{"formula": "YPb2SbO6", "sg": "C2/m", "case": "neutral Y-on-Sb antisite, 40-atom cell", "xc": "EV93", "computed largest spacing between adjacent energy levels near the Fermi level [eV]": 2.069, "computed energy gap between occupied and unoccupied states [eV]": 0.000}
{"formula": "Ba3SrNb2O9", "sg": "P-3m1", "case": "C(O) defect (6-fold site), 1 out of 18", "xc": "DFT (PBEsol)", "remark": "doubtful", "computed largest spacing between adjacent energy levels near the Fermi level [eV]": 0.236}
{"formula": "Si35C33O2", "sg": "P1", "case": "middle impurity pair", "xc": "OFR2", "remark": "doubtful: the cells may differ in a second way, such as a distortion that only some of them made, so their differences needn't come from the stated change", "computed largest spacing between adjacent energy levels near the Fermi level [eV]": 0.895, "computed energy gap between occupied and unoccupied states [eV]": 0.291}
{"formula": "Zn3SbI3", "sg": "Pm", "case": "Ge substituting for Sb, 1 in 4", "xc": "r2SCAN+SOC", "computed largest spacing between adjacent energy levels near the Fermi level [eV]": 1.052, "computed energy gap between occupied and unoccupied states [eV]": 0.000}
{"formula": "YRhH6", "sg": "R-3m", "xc": "BLYP+U+SOC", "computed largest spacing between adjacent energy levels near the Fermi level [eV]": 1.136, "computed energy gap between occupied and unoccupied states [eV]": 1.136}
{"formula": "In6Al2P5As3", "sg": "P1", "case": "V(In)[0] defect (site 2 of 6), simulation box of 32 atoms", "xc": "hybrid DFT (HSE06)", "computed largest spacing between adjacent energy levels near the Fermi level [eV]": 0.676, "computed energy gap between occupied and unoccupied states [eV]": 0.000}
{"formula": "CdInPS", "sg": "R3m", "case": "Cu substituting for Cd, 1 in 7", "xc": "DFT (LDA)", "computed largest spacing between adjacent energy levels near the Fermi level [eV]": 0.508, "computed energy gap between occupied and unoccupied states [eV]": 0.000}
{"formula": "NbVO5", "sg": "Pnma", "case": "Cd substituting for V, 1 in 4", "xc": "hybrid DFT (HSE06)", "remark": "doubtful", "computed largest spacing between adjacent energy levels near the Fermi level [eV]": 1.632}
{"formula": "karrooite (MgTi2O5)", "sg": "Cmcm", "xc": "AM05", "computed largest spacing between adjacent energy levels near the Fermi level [eV]": 2.873, "computed energy gap between occupied and unoccupied states [eV]": 2.873, "measured": "band gap = 3.4 eV (pseudobrookite)"}
{"formula": "wurtzite-stannite MgCu2SiS4", "case": "Se(Si) defect, 1 out of 4", "xc": "AM05", "computed largest spacing between adjacent energy levels near the Fermi level [eV]": 1.084, "computed energy gap between occupied and unoccupied states [eV]": 1.084, "measured": "undoped MgCu2SiS4 (orthorhombic, Pmn21): band gap = 3.2 eV"}
{"formula": "BaMgS2O8", "sg": "R-3", "case": "V substituting for S, 16.7% V", "xc": "rMS-RPBEl", "computed largest spacing between adjacent energy levels near the Fermi level [eV]": 3.532, "computed energy gap between occupied and unoccupied states [eV]": 0.645}
{"formula": "HgZn3S2Se2", "sg": "P3m1", "xc": "HSEsol", "computed largest spacing between adjacent energy levels near the Fermi level [eV]": 0.962, "computed energy gap between occupied and unoccupied states [eV]": 0.962}